Simulation summary

Task: estimate the HSE06 on r2SCAN geometries result for an O atom (bonded to 2 Ga and 2 Zn; to 2 Ga and 1 Zn without the defect; 3.35 Å from the defect) at interstitial H (charge -1; as a hydroxyl; nearest metals Ga at 2.4 Å, Ga at 2.4 Å, Zn at 2.6 Å, Zn at 3.1 Å and Zn at 3.1 Å) in amorphous InGaZnO4 (remark: such values missed their lab check; a learned potential made the glass; metals trap two of the electrons, and in HSE06 such forms are almost never as stable as charge +1; includes a lasting rearrangement of the glass).
Answer: C_Q(¹⁷O) -3.47 MHz